First-principles data

Calculations on the TiMo2Al (110) surface (F-43m) (4.4 Å film) with HSE06 yield an electron work function of 4.52 eV. Calculations on the MnFe2Co8Ni (010) surface (Cmm2) (15.7 Å film) with r²SCAN yield an electron work function of 4.46 eV. With r²SCAN, we obtain for the CrB-type VB (100) surface (Cmcm) (4.5 Å film) an electron work function of 4.19 eV. Calculations on the RhAsP (001) surface (P21/c) (5.5 Å film) with r²SCAN+rVV10 yield an electron work function of 5.03 eV. With WC, we obtain for a (11-20) film of Mg4Pt2GaGe (about 11 Å thick (on the ordered crystal's own axes), with Hg for the outermost Mg) an electron work function of 3.90 eV. With rMS-RPBEl, we obtain for the NbZnGa (100) surface (P4/nmm) (9.2 Å film) an electron work function of 4.20 eV. Calculations on the PdAuSn6Sb2 (100) surface (C2) (17.4 Å film) with r²SCAN (remark: doubtful: the cells may differ in a second way, such as a distortion that only some of them made, so their differences needn't come from the stated change) yield an electron work function of 4.34 eV. Calculations on the (010) surface of Mn2Co3Si (Cmmm) (11.9 Å film) with HISS (remark: doubtful) yield an electron work function of 4.30 eV. Calculations on the NiAs-type TiS (11-20) surface (14.4 Å film) with AM05 yield an electron work function of 3.66 eV. Calculations on a (110) film of Zr3NbPd2 (about 10 Å thick ({110} on the underlying cubic axes), with Pt for the outermost Pd) with MS-B86bl yield an electron work function of 3.77 eV. Calculations on the ZrMoSi (100) surface (Pnma) (3.5 Å film) with PBEsol yield an electron work function of 3.44 eV. Calculations on the (110) surface of Ag3Al5 (P4/mmm) (4.0 Å film) with PBEsol (remark: doubtful) yield an electron work function of 4.44 eV. Calculations on the Pd2InSb (001) surface (P21/c) (12.3 Å film) with HSE06 yield an electron work function of 4.38 eV. Calculations on the HfZr2Ga2 (101) surface (P4/mbm) (11.5 Å film) with r²SCAN+rVV10 yield an electron work function of 3.77 eV. Calculations on the TiPtCuAl (110) surface (F-43m) (8.6 Å film) with optB88-vdW yield an electron work function of 4.55 eV. With PBEsol, we obtain for a (100) film of Cr4Ru (about 10 Å thick ({210} on the underlying cubic axes)) an electron work function of 4.38 eV. Calculations on the LaRh2B2N (100) surface (I4/mmm) (7.7 Å film) with r²SCAN yield an electron work function of 3.74 eV. With r²SCAN, we obtain for the MgV2Rh3 (110) surface (P4/mmm) (8.0 Å film) an electron work function of 4.50 eV. With r²SCAN+SOC, we obtain for the (10-10) surface of La2Sc (R32) (3.6 Å film) an electron work function of 2.72 eV. Calculations on the BaPdGe3 (100) surface (I4mm) (9.1 Å film) with TM yield an electron work function of 3.66 eV. With optPBE-vdW, we obtain for the TiNi2Cu (100) surface (Pmmn) (4.2 Å film) an electron work function of 4.66 eV. With LDA, we obtain for antimony incorporated on the sulfur sublattice in a sheet of SnS2 (1 in 24) (remark: doubtful) an electron work function of 6.15 eV. Calculations on the LaPtRhGe2 (100) surface (P4/nmm) (6.4 Å film) with BEEF-vdW yield an electron work function of 4.14 eV. Calculations on the V5Cr4Ni (101) surface (P4/mmm) (5.7 Å film) with LDA yield an electron work function of 3.83 eV.